First-principles data

| Formula | Space group | System | Method | Result |
|---|---|---|---|---|
| hexagonal SnTe2 | P63mc, hexagonal | - | MACE-MPA-0 (machine-learned potential) | V/N 31.5 Å3/atom |
| rhombohedral Cu2PrLaO6 | R32, rhombohedral | 1:1 superlattice | PBEsol+DMFT | largest lasting magnetic moment of any d shell in the paramagnetic regime 0.104 Bohr magnetons; maximum instantaneous local moment of a d shell 0.940 Bohr magnetons; quasiparticle mass enhancement 1.315 |